[r2SCAN] In-Ga-Zn oxide (amorphous, 3:1:1 metal atomic ratio), O atom (bonded to 2 In and 1 Ga at 1.87 to 2.17 Å), quenched structure 3, no defects (remark: such values missed their lab check; a learned potential made the glass): ¹⁷O C_Q = 4.87 MHz, quadrupole asymmetry parameter η = 0.39
[r2SCAN] In-Ga-Zn oxide (amorphous, 10:1:1 metal atomic ratio), O atom (bonded to 3 In and 1 Ga at 1.93 to 2.50 Å), quenched structure 3, no defects (remark: such values missed their lab check; a learned potential made the glass): ¹⁷O C_Q = 3.53 MHz, quadrupole asymmetry parameter η = 0.44
[LAK on r²SCAN geometries] amorphous InGaZnO4, O atom (bonded to 2 In and 1 Ga; 3.11 Å from the defect) at an O vacancy (charge +2; the missing O was bonded to 2 In and 1 Zn; nearest metals In at 2.2 Å, Ga at 2.4 Å, Zn at 2.7 Å, Ga at 3.0 Å and In at 3.0 Å) (remark: such values missed their lab check; a learned potential made the glass): ¹⁷O C_Q = 5.37 MHz
[LAK on r²SCAN geometries] In-Ga-Zn oxide (amorphous, 4:1:1 metal atomic ratio), O atom (of a hydroxyl; neighbours Ga at 1.91 Å (which has 4 O), In at 2.24 Å (6 O); H at 0.969 Å; 0.97 Å from the defect) at interstitial H (charge -1; as a hydroxyl; nearest metals Ga at 2.4 Å, In at 2.6 Å, In at 2.7 Å, In at 2.8 Å and In at 3.2 Å) (remark: such values missed their lab check; a learned potential made the glass; metals trap two of the electrons, and in HSE06 such forms are almost never as stable as charge +1; includes a lasting rearrangement of the glass; the sign means little, as η is near 1): ¹⁷O C_Q = -7.08 MHz, quadrupole asymmetry parameter η = 0.85
[HSE06 on r²SCAN geometries] In-Ga-Zn oxide (amorphous, 1:1:4 metal atomic ratio), O atom (bonded to 2 Ga and 2 Zn; 2.75 Å from the defect) at an O vacancy holding one H (charge -1; as H on metal; the missing O was bonded to 2 Ga and 1 Zn; nearest metals Ga at 1.8 Å, Zn at 1.9 Å, Ga at 2.7 Å, Ga at 3.1 Å and Ga at 3.4 Å) (remark: such values missed their lab check; a learned potential made the glass; it may ionize in a larger cell; metals trap two of the electrons, and in HSE06 such forms are almost never as stable as charge +1): ¹⁷O C_Q = 3.91 MHz
[LAK on r²SCAN geometries] amorphous Ga2O3, O atom (bonded to 3 Ga; 3.07 Å from the defect) at an O vacancy holding one H (charge -1; as H on metal; the missing O was bonded to 4 Ga; nearest metals Ga at 1.9 Å, Ga at 2.1 Å, Ga at 2.2 Å, Ga at 2.3 Å and Ga at 3.2 Å) (remark: such values missed their lab check; a learned potential made the glass; metals trap two of the electrons, and in HSE06 such forms are almost never as stable as charge +1): ¹⁷O C_Q = 4.15 MHz
[HSE06 on r²SCAN geometries] amorphous In-Ga-Zn oxide (In:Ga:Zn = 3:1:2), O atom (bonded to 2 In, 1 Ga and 1 Zn; 3.17 Å from the defect) at an O vacancy (charge 0; the missing O was bonded to 2 In and 1 Ga; nearest metals In at 1.7 Å, In at 1.9 Å, Ga at 2.3 Å, In at 3.3 Å and In at 3.7 Å) (remark: such values missed their lab check; a learned potential made the glass; it may ionize in a larger cell; the sign means little, as η is near 1): ¹⁷O C_Q = -4.82 MHz
[r2SCAN] In-Ga-Zn oxide (amorphous, 1:3:2 metal atomic ratio), O atom (bonded to 2 Ga and 1 Zn; 3.89 Å from the defect) at an O vacancy holding one H (charge +1; as H on metal; the missing O was bonded to 2 Ga and 1 Zn; nearest metals Ga at 2.0 Å, Ga at 2.0 Å, Zn at 2.9 Å, Ga at 3.2 Å and Ga at 3.3 Å) (remark: such values missed their lab check; a learned potential made the glass): ¹⁷O C_Q = 3.99 MHz, quadrupole asymmetry parameter η = 0.21
[LAK on r²SCAN geometries] amorphous-phase In2O3, O atom (bonded to 4 In; 3.41 Å from the defect) at interstitial H (charge -1; as a hydroxyl; nearest metals In at 2.6 Å, In at 2.7 Å, In at 2.7 Å, In at 2.8 Å and In at 2.9 Å) (remark: such values missed their lab check; a learned potential made the glass; it may ionize in a larger cell; metals trap two of the electrons, and in HSE06 such forms are almost never as stable as charge +1): ¹⁷O C_Q = -1.55 MHz
[r2SCAN] amorphous In-Zn oxide (In:Zn = 2:1), O atom (neighbours In at 2.12 Å (which has 5 O), In at 2.18 Å (6 O), In at 2.22 Å (5 O), In at 2.23 Å (6 O); 2.38 Å from the defect) at an O vacancy (charge +2; the missing O was bonded to 3 In and 1 Zn; nearest metals Zn at 1.9 Å, In at 2.1 Å, In at 2.4 Å, In at 2.9 Å and In at 3.3 Å) (remark: such values missed their lab check; a learned potential made the glass; includes a lasting rearrangement of the glass): ¹⁷O C_Q = -1.72 MHz, quadrupole asymmetry parameter η = 0.62
[HSE06 on r²SCAN geometries] a-InGaO (In:Ga = 1:5), O atom (bonded to 3 Ga; 3.18 Å from the defect) at an O vacancy (charge 0; the missing O was bonded to 3 Ga; nearest metals Ga at 1.5 Å, Ga at 1.6 Å, Ga at 2.2 Å, Ga at 3.5 Å and Ga at 3.9 Å) (remark: such values missed their lab check; a learned potential made the glass): ¹⁷O C_Q = -4.62 MHz
[r²SCAN with semicore states] In-Ga-Zn oxide (amorphous, 5:1:3 metal atomic ratio), O atom (bonded to 2 In, 1 Ga and 1 Zn at 1.93 to 2.37 Å), quenched structure 4, no defects (remark: such values missed their lab check; a learned potential made the glass): ¹⁷O C_Q = -2.06 MHz
[HSE06 on r²SCAN geometries] In-Ga-Zn oxide (amorphous, 2:2:1 metal atomic ratio), O atom (bonded to 2 In and 1 Ga at 1.89 to 2.12 Å), quenched structure 6, no defects (remark: such values missed their lab check; a learned potential made the glass): ¹⁷O C_Q = 5.78 MHz
[HSE06 on r²SCAN geometries] a-InGaO (In:Ga = 1:1), O atom (bonded to 3 In; 2.68 Å from the defect) at an O vacancy holding one H (charge +1; as H on metal; the missing O was bonded to 4 In; nearest metals In at 2.2 Å, In at 2.3 Å, In at 2.4 Å, In at 2.5 Å and In at 3.7 Å) (remark: such values missed their lab check; a learned potential made the glass): ¹⁷O C_Q = 4.85 MHz
[HSE06 on r²SCAN geometries] In-Ga-Zn oxide (amorphous, 2:1:2 metal atomic ratio), O atom (bonded to 3 In and 1 Zn; 3.25 Å from the defect) at an O vacancy (charge +2; the missing O was bonded to 2 In and 2 Zn; nearest metals In at 2.4 Å, Zn at 2.7 Å, In at 2.8 Å, Zn at 3.2 Å and In at 3.6 Å) (remark: such values missed their lab check; a learned potential made the glass; includes a lasting rearrangement of the glass; the sign means little, as η is near 1): ¹⁷O C_Q = -3.68 MHz
[LAK on r²SCAN geometries] In-Ga-Zn oxide (amorphous, 4:2:3 metal atomic ratio), O atom (bonded to 1 In, 1 Ga and 1 Zn; 3.17 Å from the defect) at an O vacancy holding two H (charge +2; as one H on metal and a hydroxyl; the missing O was bonded to 3 In and 1 Zn; nearest metals In at 2.0 Å, Zn at 2.1 Å, In at 2.3 Å, In at 2.7 Å and Ga at 3.1 Å) (remark: such values missed their lab check; a learned potential made the glass): ¹⁷O C_Q = 4.63 MHz